Simulation summary

LAK on r2SCAN geometries run on amorphous InGaZnO4 (a-InGaZnO4), O atom (bonded to 1 In and 3 Ga; 2.93 Å from the defect) at an O vacancy holding one H (charge -1; as H on metal; the missing O was bonded to 2 In, 1 Ga and 1 Zn; nearest metals Zn at 1.6 Å, Ga at 2.2 Å, In at 2.4 Å, Ga at 3.1 Å and In at 3.3 Å) (remark: such values missed their lab check; a learned potential made the glass; metals trap two of the electrons, and in HSE06 such forms are almost never as stable as charge +1; the sign means little, as η is near 1) finished: quadrupole coupling C_Q of ¹⁷O = 2.94 MHz